{"compound": "bare Ta(110)", "system": "surface Ta atom (bonded to 10 Ta, and to 2 C and W of the adsorbate; level with the adsorbate-free surface's top heavy atom) beside reacted W(CO)6 (split into C5O5W (on Ta) and CO (on Ta)), coverage 0.81 per nm²", "method": "RPBE ΔSCF on r2SCAN+rVV10 geometries", "remark": "its lab check passed, but had no case like this; other products may be lower", "Ta 4f7/2 binding energy (referenced to the Fermi level, calibrated to one measured line) [eV]": 22.02, "Ta 4f7/2 core-level shift with respect to the substrate line [eV]": 0.45}
{"compound": "bare θ-TaN(0001), ending in Ta", "system": "surface Ta atom (bonded to H and 3 N, and to O of the adsorbate; level with the adsorbate-free surface's top heavy atom) beside reacted hexafluoroacetylacetone (enol) (split into C5HF6O2 (on Ta) and H (on Ta)), coverage 1.12 per nm²", "method": "r2SCAN ΔSCF on r2SCAN+rVV10 geometries", "remark": "its lab check passed, but had no case like this; the surface is metastable, as it has a lower form; its calibration, in a metal, may not carry over; other products may be lower", "Ta 4f7/2 binding energy (referenced to the Fermi level, calibrated to one measured line) [eV]": 23.13}
{"compound": "pristine Ir(111)", "system": "Ta atom (bonded to 5 F, and to Ir of the surface) of intact adsorbed TaF5, areal coverage of 0.98 per square nanometer", "method": "r2SCAN ΔSCF on r2SCAN+rVV10 geometries", "remark": "its lab check passed, but had no case like this; its calibration, in a metal, may not carry over; less sure for a transition metal in a compound", "Ta 4f7/2 binding energy (referenced to the Fermi level, calibrated to one measured line) [eV]": 26.13}